Simulation summary

Calculations on CeMg4N4 [#12] with DFT (r2SCAN) yield a nearest neighbours (Mg–N) of 2.08 Å and a nearest neighbours (Ce–N) of 2.36 Å.
Calculations on MnPdSi [#189] with DFT (r2SCAN) yield a nearest neighbours (Pd–Si) of 2.41 Å and a nearest neighbours (Mn–Si) of 2.63 Å.
With DFT (r2SCAN), we obtain for Ag5Pt3 [#166] a nearest neighbours (Ag–Ag) of 2.83 Å, a nearest neighbours (Pt–Ag) of 2.83 Å and a nearest neighbours (Pt–Pt) of 2.83 Å.
With r²SCAN+U, we obtain for MnO12P4Rb2 [#14] a nearest neighbours (P–O) of 1.48 Å, a nearest neighbours (Mn–O) of 2.16 Å and a nearest neighbours (Rb–O) of 2.84 Å.
Calculations on Fe4GaPt5 [#123] with DFT (r2SCAN) yield a nearest neighbours (Pt–Ga) of 2.67 Å and a nearest neighbours (Fe–Pt) of 2.68 Å.
Calculations on Sc5PtCu2 [I4/mcm] with DFT (r2SCAN) yield a nearest neighbours (Cu–Cu) of 2.34 Å, a nearest neighbours (Sc–Cu) of 2.62 Å and a nearest neighbours (Sc–Pt) of 2.82 Å.
With DFT (r2SCAN), we obtain for FeGaRu2 [#123] a nearest neighbours (Ru–Fe) of 2.58 Å and a nearest neighbours (Ru–Ga) of 2.59 Å.
Calculations on ReIr3 [P63/mmc] with DFT (r2SCAN) yield a nearest neighbours (Re–Ir) of 2.69 Å.
Calculations on AlScSn [#63] with DFT (r2SCAN) yield a nearest neighbours (Al–Sn) of 2.88 Å and a nearest neighbours (Sc–Sn) of 2.92 Å.
Calculations on AgHf2Na3Se6 [#12] with DFT (r2SCAN) yield a nearest neighbours (Hf–Se) of 2.68 Å, a nearest neighbours (Na–Se) of 2.87 Å and a nearest neighbours (Ag–Se) of 2.88 Å.
Calculations on Ba5BiP2 [I4/mcm] with r²SCAN+rVV10 yield a nearest neighbours (Ba–P) of 3.15 Å and a nearest neighbours (Ba–Bi) of 3.85 Å.
Calculations on CCo2HfSi [#63] with DFT (r2SCAN) yield a nearest neighbours (Co–C) of 1.78 Å, a nearest neighbours (Co–Si) of 2.26 Å and a nearest neighbours (Hf–C) of 2.41 Å.
With DFT (r2SCAN), we obtain for Na3PaS4 [P2/c] a nearest neighbours (Pa–S) of 2.57 Å and a nearest neighbours (Na–S) of 2.80 Å.
Calculations on CaRh4Sb3Sr2 [#115] with DFT (r2SCAN) yield a nearest neighbours (Rh–Sb) of 2.58 Å, a nearest neighbours (Ca–Rh) of 2.76 Å and a nearest neighbours (Sr–Rh) of 3.40 Å.
Calculations on Br6In2Na3Tl [#12] with r²SCAN+rVV10 yield a nearest neighbours (Na–Br) of 2.96 Å, a nearest neighbours (In–Br) of 3.28 Å and a nearest neighbours (Tl–Br) of 3.29 Å.
Calculations on La5NiO16Re3 [#2] with r²SCAN+U yield a nearest neighbours (Re–O) of 1.90 Å, a nearest neighbours (Ni–O) of 2.08 Å and a nearest neighbours (La–O) of 2.40 Å.
With r²SCAN+U+rVV10, we obtain for Br8CdCo2K [#1] a nearest neighbours (Co–Br) of 2.39 Å, a nearest neighbours (Cd–Br) of 2.71 Å and a nearest neighbours (K–Br) of 3.26 Å.
Calculations on FrNbS4 [#15] with r²SCAN+rVV10 yield a nearest neighbours (S–S) of 2.06 Å, a nearest neighbours (Nb–S) of 2.35 Å and a nearest neighbours (Fr–S) of 3.57 Å.
With DFT (r2SCAN), we obtain for MnRhZn2 [#139] a nearest neighbours (Mn–Zn) of 2.68 Å and a nearest neighbours (Rh–Zn) of 2.68 Å.
With DFT (r2SCAN), we obtain for Ag5Al2 [#71] a nearest neighbours (Ag–Al) of 2.81 Å and a nearest neighbours (Ag–Ag) of 2.82 Å.
With r²SCAN+rVV10, we obtain for Br4CuKNa [#2] a nearest neighbours (Cu–Br) of 2.34 Å, a nearest neighbours (Na–Br) of 2.90 Å and a nearest neighbours (K–Br) of 3.18 Å.
With DFT (r2SCAN), we obtain for Ti3Ir4Al [Pmma] a nearest neighbours (Ti–Ir) of 2.63 Å and a nearest neighbours (Ir–Al) of 2.67 Å.
With DFT (r2SCAN), we obtain for IrPdY2 [#123] a nearest neighbours (Y–Ir) of 2.99 Å and a nearest neighbours (Y–Pd) of 2.99 Å.
Calculations on Ge2PdPtSr [#129] with DFT (r2SCAN) yield a nearest neighbours (Pt–Ge) of 2.52 Å, a nearest neighbours (Pd–Ge) of 2.54 Å and a nearest neighbours (Sr–Ge) of 3.31 Å.
Calculations on B2Ru2Th [#70] with DFT (r2SCAN) yield a nearest neighbours (Ru–B) of 2.08 Å and a nearest neighbours (Th–B) of 2.87 Å.
With DFT (r2SCAN), we obtain for HfIrNiSn [#216] a nearest neighbours (Hf–Ni) of 2.77 Å, a nearest neighbours (Ir–Sn) of 2.77 Å and a nearest neighbours (Ni–Sn) of 2.77 Å.
With r²SCAN+rVV10, we obtain for BH6KN2 [#4] a nearest neighbours (N–H) of 1.02 Å, a nearest neighbours (B–H) of 1.23 Å and a nearest neighbours (K–H) of 2.71 Å.
With DFT (r2SCAN), we obtain for ClF5K2Te [#14] a nearest neighbours (Te–F) of 1.91 Å, a nearest neighbours (K–F) of 2.64 Å and a nearest neighbours (K–Cl) of 3.08 Å.
Calculations on CaNNiSi [#129] with DFT (r2SCAN) yield a nearest neighbours (Si–N) of 1.69 Å, a nearest neighbours (Ni–Si) of 2.28 Å and a nearest neighbours (Ca–N) of 2.40 Å.
Calculations on BiLaO6Sr2 [#12] with DFT (r2SCAN) yield a nearest neighbours (Bi–O) of 2.10 Å, a nearest neighbours (La–O) of 2.36 Å and a nearest neighbours (Sr–O) of 2.52 Å.
Calculations on CsIn2WF8 [P-1] with r²SCAN+U yield a nearest neighbours (W–F) of 1.94 Å, a nearest neighbours (In–F) of 2.21 Å and a nearest neighbours (Cs–F) of 2.93 Å.
Calculations on U2N3 [Ia-3] with DFT (r2SCAN) yield a nearest neighbours (U–N) of 2.26 Å.